Computed values

formula  space group  system  method  remark  electron affinity χ [eV]  measured
SnSe2  -  sheet  PBE  -  5.15  -
BAl2P2As  Imm2  (100) surface, 5.5 Å film  r2SCAN  -  5.14  -
Cu2SO4  Fddd  sheet, 1 layer  vdW-DF2  -  3.91  -
GeS₂-II  -  (110)-oriented surface, t_film = 11.8 Å  PBEsol  -  4.61  -
Ga₄Se₃S  Cm, monoclinic  2D form, 2 layers thick  r2SCAN+D3(BJ)  doubtful  3.62  -
Li₂O  Fm3̄m, cubic  (111)-oriented surface, t_film = 5.3 Å  MS2  -  0.94  -
GaS  R3m, rhombohedral  2D form, 3 layers thick  r2SCAN+D3(BJ)  -  3.90  -
ZrOS  P213  (001) surface, 5.7 Å film  RPBE  -  3.12  -
GaSe  C2/m, monoclinic  2D form, 1L  HSE06@PBE  -  3.28  GaSe (phase not stated): electron affinity 3.35 eV
InAlO₃  R3c, rhombohedral  (112̄0)-oriented surface, t_film = 10.4 Å  PBE+D3  -  4.83  -
Hf₂S₃Se  Cm, monoclinic  2D form, 1L  PBEsol+D3(BJ)  -  5.22  -
SnSiO₄  Cmmm, orthorhombic  (010)-oriented surface, t_film = 6.4 Å  PBE+D3  -  6.24  -
columbite TiO₂  -  (100)-oriented surface, t_film = 6.8 Å  LDA  -  5.55  TiO2 (rutile, P42/mnm): electron affinity 4 eV (single crystal, vacuum-reduced n-type, derived using Au work function 4.9 eV, Au Schottky barrier height)
cubic Mg₂Sn  -  (110)-oriented surface, t_film = 4.8 Å  PBE+D3(BJ)  -  3.21  -
SnPtSe₄  C2/m, monoclinic  2D form, 2 layers thick  PBE+D3(BJ)  -  4.78  -
zinc-blende CuCl  F4̄3m, cubic  (110)-oriented surface, t_film = 13.1 Å  PBE  -  4.05  -
clausthalite (PbSe)  -  (001)-oriented surface, t_film = 9.2 Å  SCAN  -  3.66  PbSe (Fm-3m): electron affinity 4.2 eV
In₄TeSeS₂  Pm, monoclinic  2D form, 1L  rev-vdW-DF2  doubtful  4.51  -
Al₂TeSe  -  2D form  PBE+D3(BJ)  doubtful  3.65  -
NaSbO₂  C2/c, monoclinic  (110)-oriented surface, t_film = 9.2 Å  SCAN  -  2.05  -
Zn₃SSe₂  Cmc2₁, orthorhombic  (100)-oriented surface, t_film = 5.9 Å  rSCAN  -  3.42  -
LaLuO₃  P3m1, trigonal  (112̄0)-oriented surface, t_film = 7.5 Å  HSE06  -  1.20  -
ZrO₂  Pca2₁, orthorhombic  (100)-oriented surface, t_film = 7.9 Å  PBE  -  3.64  ZrO2 (phase not stated): electron affinity 2.5 eV
ZnTe  -  (10-10) film, about 7 Å thick, with Se for the outermost Te  PBE  -  3.76  -